Within HSE12, RuTiAl (I4mm) (+2.25% [110]/[001] shear strain) is found to have a theoretical bandgap energy of 0.00 eV.
Within PBE0, La₃AuS₆ (P-1) (biaxially strained by -3.6% in the (001) plane) is found to have a theoretical bandgap energy of 2.06 eV.